First-principles data

formula, symmetry, case, functional, remark, surface energy [J m-2]
trigonal MgWSiO₆, P312, (112̄0) surface, DFT-r2SCAN, -, 0.81
triclinic Li₁₆Zn₈Al₁₆Se₃₇S₂, P1, (010) surface, r²SCAN+rVV10, perhaps lowered by a distortion, 0.73
cubic Nb₂VAl, Fm3̄m, (110) surface, r²SCAN+rVV10, -, 2.32
Hg3Zn3Se4S2, C2, (001) surface, r²SCAN+rVV10, -, 0.27